DFT results

Compound & Case & Functional & Remark & Result \\
\hline
α-cristobalite SiO2(101) surface with a single-silanol density of 4.9 nm⁻² & reaction O-H* + Ru(tmm)(CO)3 → O-Ru(CO)3(tmm·H)* (Ru(tmm)(CO)3 = tricarbonyl(trimethylenemethane)ruthenium) at a full inhibitor layer of (dimethylamino)trimethylsilane (bound by SiMe3(NMe2) + H* → SiC3H9* + C2H7N; 2.5 per nm²), surface cell area 1.63 nm² & HSE06-D3(BJ)//r²SCAN+rVV10 & not checked against measurements & reaction energy (from the separated reactants to the adsorbed products) 0.99 eV \\
clean ruthenium (0001) surface & reaction [C4H9S]* + CoCp2 → C5H5* + [C4H9S]Co(C5H5) (CoCp2 = bis(cyclopentadienyl)cobalt) at a full inhibitor layer of butanethiol (bound by BuSH → C4H9S* + ½ H2; 5.7 per nm²), surface cell area 1.57 nm², p = 10 Pa & transition-state theory on optB88-vdW//r²SCAN+rVV10 & not checked against measurements; from a constrained structure, not a true saddle; the final products' energy is unknown; with estimated vibrations & log10 of the net rate per site in s⁻¹, ignoring competing reactions (150 °C) -65.7; log10 of the net rate per site in s⁻¹, ignoring competing reactions (250 °C) -53.3; log10 of the net rate per site in s⁻¹, ignoring competing reactions (350 °C) -44.9 \\
NH-functionalized TiN(111) with all sites of the next N plane taken by NH & tricarbonyl(trimethylenemethane)ruthenium adsorbed, surface cell area 0.93 nm², p = 10 Pa & transition-state theory on rev-vdW-DF2//r²SCAN+rVV10 & not checked against measurements & log10 of the equilibrium fractional coverage by the intact molecule, ignoring reactions (250 °C) -9.8 \\
clean tungsten (110) surface & tetrakis(dimethylamido)hafnium adsorbed on a full inhibitor layer of (3-aminopropyl)triethoxysilane (bound by APTES → SiC7H18NO2* + C2H5O*; 1.3 per nm²), surface cell area 1.48 nm², p = 10 Pa & transition-state theory on rev-vdW-DF2//r²SCAN+rVV10 & not checked against measurements; its electronic state is in doubt; the reference layer relaxed to a lower form; with estimated vibrations & log10 of the equilibrium fractional coverage by the intact molecule, ignoring reactions (250 °C) -10.2 \\
clean platinum (111) surface & reaction [C5H4N]* + MoCl5 → Cl* + [C5H4N]MoCl4* at a full inhibitor layer of pyridine (bound by pyridine → C5H4N* + ½ H2; 4.2 per nm²), surface cell area 1.67 nm² & rev-vdW-DF2//r²SCAN+rVV10 & not checked against measurements & reaction energy (from the separated reactants to the adsorbed products) -0.14 eV \\
amorphous HfO2 film surface with an areal OH density of 6.7/nm² & H2O adsorbed on a full inhibitor layer of 2,2,6,6-tetramethyl-3,5-heptanedione (enol) (bound by Hthd + OH* → C11H19O2* + H2O; 1.7 per nm²), surface cell area 1.19 nm² & HSE06-D3(BJ)//r²SCAN+rVV10 & r2SCAN+rVV10 missed its lab check on layers' densities and losses; one patch of a glass that a learned potential made & molecular adsorption energy (negative if bound) -1.02 eV \\
Si0.5Ge0.5(100) with Si-OH and Ge-H on every dimer, zigzagging between the two sides of the row & tetrakis(dimethylamido)hafnium adsorbed on a full inhibitor layer of (dimethylamino)trimethylsilane (bound by SiMe3(NMe2) + H* → SiC3H9* + C2H7N; 3.3 per nm²), surface cell area 1.22 nm² & rev-vdW-DF2//r²SCAN+rVV10 & not checked against measurements; one random arrangement of the alloy & molecular adsorption energy (negative if bound) -0.51 eV \\
NH2/H-terminated Si(100)-(2×1) (one of each per dimer, all NH2 on the same side of the dimer row) & bis(ethylcyclopentadienyl)ruthenium adsorbed on a full inhibitor layer of butanethiol (bound by BuSH + NH2* → C4H9S* + NH3; 3.4 per nm²), less one molecule per cell,, surface cell area 1.18 nm², p = 10 Pa & transition-state theory on rev-vdW-DF2//r²SCAN+rVV10 & not checked against measurements; crowded by its periodic images; with estimated vibrations & log10 of the equilibrium fractional coverage by the intact molecule, ignoring reactions (250 °C) -5.0 \\